Calculated properties

When NbMo2ReS8 (P3m1) ((0001) plane strained biaxially by +1.5%) is calculated with rev-vdW-DF2, the density of states within about 0.4 eV of the Fermi energy is 0.393 states/eV per atom, the spin polarization near the Fermi level is 5.74 %, the E(ε) − E(0) is 5.413 meV atom⁻¹ and the mean in-plane stress (negative in compression) is 3.364 GPa. We ran rev-vdW-DF2 on MgFe3Se4 (P-4m2) (AFM, alternating (110) planes) and found that its density of states within about 0.4 eV of the Fermi energy is 0.664 states/eV per atom, its maximum site-projected spin moment is 2.817 μB and its energy difference E − E(FM start) is -109.1 meV per Fe atom.